Calculated properties

compound & system & theory & remark & result \\
\hline
5-layer stack of MoS2 in AbA CaC AbA BcB CbC stacking & sites lettered from the bottom, anions in capitals & r2SCAN+rVV10 & not checked against measurements & mean electrostatic potential at layer 2's atoms minus layer 1's (from the bottom) 61.8 mV; electron transfer upward from layer 1 to layer 2 -1.81 ×10¹² cm⁻²; mean electrostatic potential at layer 3's atoms minus layer 2's (from the bottom) -55.4 mV; electron transfer upward from layer 2 to layer 3 1.80 ×10¹² cm⁻²; mean electrostatic potential at layer 4's atoms minus layer 3's (from the bottom) -57.0 mV; electron transfer upward from layer 3 to layer 4 1.78 ×10¹² cm⁻² \\
5-layer stack of WS2 in AbA BcB AbA BcB CaC stacking & sites lettered from the bottom, anions in capitals & rev-vdW-DF2 with spin-orbit coupling & not checked against measurements & mean electrostatic potential at layer 2's atoms minus layer 1's (from the bottom) -50.7 mV; mean electrostatic potential at layer 3's atoms minus layer 2's (from the bottom) 59.3 mV; mean electrostatic potential at layer 4's atoms minus layer 3's (from the bottom) -60.3 mV; mean electrostatic potential at layer 5's atoms minus layer 4's (from the bottom) -68.5 mV \\
8-layer stack of H-MoTe2 in AbA BcB CaC AbA BcB CaC AbA BcB stacking & sites lettered from the bottom, anions in capitals & rev-vdW-DF2 & not checked against measurements & mean electrostatic potential at layer 2's atoms minus layer 1's (from the bottom) -47.6 mV; mean electrostatic potential at layer 3's atoms minus layer 2's (from the bottom) -58.3 mV; mean electrostatic potential at layer 4's atoms minus layer 3's (from the bottom) -58.1 mV; mean electrostatic potential at layer 5's atoms minus layer 4's (from the bottom) -58.0 mV; mean electrostatic potential at layer 6's atoms minus layer 5's (from the bottom) -57.9 mV; mean electrostatic potential at layer 7's atoms minus layer 6's (from the bottom) -58.1 mV \\
a 3-layer stack of GaSe in AbbA BccB CbbC stacking & sites lettered from the bottom, anions in capitals & rev-vdW-DF2 & not checked against measurements & mean electrostatic potential at layer 2's atoms minus layer 1's (from the bottom) -14.8 mV; mean electrostatic potential at layer 3's atoms minus layer 2's (from the bottom) -10.4 mV \\
3-layer stack of MoSi2N4 in AbBcBbA BcCaCcB CbBaBbC stacking & sites lettered from the bottom, anions in capitals & optB86b-vdW & not checked against measurements & mean electrostatic potential at layer 2's atoms minus layer 1's (from the bottom) 139.3 mV; mean electrostatic potential at layer 3's atoms minus layer 2's (from the bottom) -0.5 mV \\
5-layer stack of BN in Ab Ba Ac Ba Ab stacking & sites lettered from the bottom, anions in capitals & HSE06 on r2SCAN+rVV10 geometries & not checked against measurements & mean electrostatic potential at layer 2's atoms minus layer 1's (from the bottom) 23.3 mV; mean electrostatic potential at layer 3's atoms minus layer 2's (from the bottom) 112.2 mV; mean electrostatic potential at layer 4's atoms minus layer 3's (from the bottom) -112.2 mV; mean electrostatic potential at layer 5's atoms minus layer 4's (from the bottom) -23.3 mV \\
5-layer stack of GaS in AbbA CaaC AbbA CaaC AbbA stacking & sites lettered from the bottom, anions in capitals & optB86b-vdW & not checked against measurements & mean electrostatic potential at layer 2's atoms minus layer 1's (from the bottom) 21.6 mV; mean electrostatic potential at layer 3's atoms minus layer 2's (from the bottom) -15.2 mV; mean electrostatic potential at layer 4's atoms minus layer 3's (from the bottom) 15.2 mV; mean electrostatic potential at layer 5's atoms minus layer 4's (from the bottom) -21.6 mV \\
3-layer stack of WSi2N4 in AbBcBbA CaAbAaC AbBcBbA stacking & sites lettered from the bottom, anions in capitals & optB86b-vdW & not checked against measurements & mean electrostatic potential at layer 2's atoms minus layer 1's (from the bottom) -133.8 mV; mean electrostatic potential at layer 3's atoms minus layer 2's (from the bottom) 133.8 mV \\
a 4-layer stack of MoSe2 in AbA BaB AcA CaC stacking & sites lettered from the bottom, anions in capitals & DFT (LDA) & not checked against measurements & mean electrostatic potential at layer 2's atoms minus layer 1's (from the bottom) 12.6 mV; mean electrostatic potential at layer 3's atoms minus layer 2's (from the bottom) -65.1 mV; mean electrostatic potential at layer 4's atoms minus layer 3's (from the bottom) -16.0 mV \\
5L-WSe2 in the AbA BcB AbA BaB AcA configuration & sites lettered from the bottom, anions in capitals & DFT (LDA) & not checked against measurements & mean electrostatic potential at layer 2's atoms minus layer 1's (from the bottom) -49.5 mV; mean electrostatic potential at layer 3's atoms minus layer 2's (from the bottom) 61.5 mV; mean electrostatic potential at layer 4's atoms minus layer 3's (from the bottom) 0.1 mV; mean electrostatic potential at layer 5's atoms minus layer 4's (from the bottom) -76.9 mV \\
stack of α-In2Se3 (fourfold side down), α-In2Se3 (fourfold side down) and α-In2Se3 (fourfold side up) (bottom to top) in AbBcA CbBaC AcBbA stacking & sites lettered from the bottom, anions in capitals & r2SCAN+rVV10 & not checked against measurements; rough, as the gap is nearly or fully closed & mean electrostatic potential at layer 2's atoms minus layer 1's (from the bottom) -1145.6 mV; electron transfer upward from layer 1 to layer 2 -4.63 ×10¹² cm⁻²; mean electrostatic potential at layer 3's atoms minus layer 2's (from the bottom) 48.1 mV; electron transfer upward from layer 2 to layer 3 -1.18 ×10¹² cm⁻² \\
stack of α-In2Se3-type Ga2Se3 (fourfold side up), α-In2Se3-type Ga2Se3 (fourfold side up) and α-In2Se3-type Ga2Se3 (fourfold side down) (bottom to top) in AcBbA BaCcB CaAbC stacking & sites lettered from the bottom, anions in capitals & rev-vdW-DF2 & not checked against measurements; rough, as the gap is nearly or fully closed & mean electrostatic potential at layer 2's atoms minus layer 1's (from the bottom) 812.9 mV; mean electrostatic potential at layer 3's atoms minus layer 2's (from the bottom) -131.2 mV \\
stack of α-In2Se3-type In2S3 (fourfold side down), α-In2Se3-type In2S3 (fourfold side up) and α-In2Se3-type In2S3 (fourfold side down) (bottom to top) in AbBcA BcAaB AbBcA stacking & sites lettered from the bottom, anions in capitals & HSE06 on r2SCAN+rVV10 geometries & not checked against measurements & mean electrostatic potential at layer 2's atoms minus layer 1's (from the bottom) 8.8 mV; mean electrostatic potential at layer 3's atoms minus layer 2's (from the bottom) -8.5 mV \\